Simulation summary

At the r2SCAN level, HfN₄Zr₂ (R3̄m, no. 166) shows an optical permittivity ε_opt of 9.33. At the r2SCAN level, BeH₄Li₂ (Pmn2₁, no. 31) shows an optical permittivity ε_opt of 2.80, a minimum optical phonon frequency at q = 0 of 160 cm^-1, a highest zone-centre phonon wavenumber with the longitudinal-optical (LO) correction of 1801 cm^-1 and an average polar-mode frequency ⟨ω⟩ of 376 cm^-1.